Formula & Case & Theory & Remark & Result \\
\hline
bond-breaking step O$_{3}$* → O$_{2}$* + O* on oxygen-precovered iridium (111), 9.7 O nm⁻² & periodic surface cell of 1.03 square nanometres & harmonic transition-state theory on r²SCAN+rVV10//rev-vdW-DF2 & the same calculation in rev-vdW-DF2 missed its lab check on clean surfaces' barriers; the layer rearranges into a higher form than its reference, and a lower one may exist; the search may have missed a lower arrangement of the layer; the barrier may be too low, as DFT didn't follow the whole path & log10 of the reverse rate constant in s⁻¹ at 300 °C, per site at unit coverages 2.0; base-10 logarithm of the reaction probability per incident gas molecule at 300 °C, if not blocked by the layer 0.0 \\
the gas-phase dissociative ionization e⁻ + BMeF → BF⁺ + CH3 + 2 e⁻ & - & PBE0-D3(BJ)//ωB97X-D3(BJ) & not checked against measurements & thermochemical threshold E$_{th}$(0 K) 13.24 eV \\